First-principles data

Calculations on ordered Rb$_{0.25}$Na$_{0.75}$F (Pm$\bar{3}$m) with AM05 (remark: doubtful: the cell and its end members may not have kept one structure) yield an energy of mixing from NaF and RbF in the Fm-3m structure of 125.0 meV/atom.